Simulation summary

compound; system; method; remark; initial-state O 1s core-electron binding energy shift (ΔCEBE) induced by the defect on one atom lying 2.6 Å from its centre, the higher in value of 2 classes at that radius [eV]; O 1s ΔBE due to the defect (initial state, single atom, r = 2.9 Å from the defect centre) [eV]; O 1s ΔBE due to the defect (initial state, single atom, r = 3.7 Å from the defect centre) [eV]; Si 2p ΔBE due to the defect (initial state, single atom, r = 3.7 Å from the defect centre) [eV]; defect-induced initial-state Si 2p binding-energy shift for one atom 3.9 Å from the defect center (lower-valued of 2 site types at that distance) [eV]; initial-state Si 2p core-electron binding energy shift (ΔCEBE) induced by the defect on one atom lying 3.9 Å from its centre, the higher in value of 2 classes at that radius [eV]
(001)-oriented monoclinic HfO2 on amorphous SiO2; "O vacancy (charge 0; 3.5 Å into the amorphous SiO2 from the interface; nearest its centre are Si at 1.4 Å, Si at 1.6 Å and O at 2.3 Å) in a stack"; PBEsol on HSE06 geometries; "atoms' shifts narrowly missed their lab check; one small model of the interface"; 0.07; 0.11; 0.04; 0.07; -0.05; 0.16